model 2 of the SiO2/Si(001) interface, Si atom (bonded to 1 H at 1.48 Å, 1 O at 1.62 Å and 2 Si at 2.30 to 2.31 Å; bonded to the added H; 2.3 Å into the Si from the interface) at a regular Si-Si bond with added H (charge 0; spin moment 1 μB; 1.8 Å into the Si from the interface) in a stack | r2SCAN ΔSCF on HSE06 geometries (remark: atoms' shifts narrowly missed their lab check; one small model of the interface; the mean of any spin-split line; atoms move off their sites; the passivant doesn't stay bonded at the defect; the named bond stays whole, and another breaks; the frozen core made Si's shifts 12% too large in test molecules) | BE(Si 2p) − mean BE(Si 2p inside defect-free Si): 0.72 eV
zincblende gallium(III) phosphide, H_i, charge -1 | HSE06 (partly with r2SCAN force constants) + T-matrix (remark: not checked against measurements; the defect's scattering is probably a little low; a weak resonance can come from the cell's size) | resonance frequency for phonon scattering: 2.0 THz